First-principles data

Crystal	Case	Functional	Proportion of Pt 5d character in the vertically ionised molecular orbital [%]	Proportion of Pt 6s character in the vertically ionised molecular orbital [%]	Proportion of C 2p character in the vertically ionised molecular orbital [%]	Root-mean-square orbital radius r_rms of the electron removed by vertical ionization [angstrom]
gaseous Pt(cod)	name: (1,5-cyclooctadiene)platinum	ωB97M-V//ωB97X-D3(BJ)	61	26	11	1.5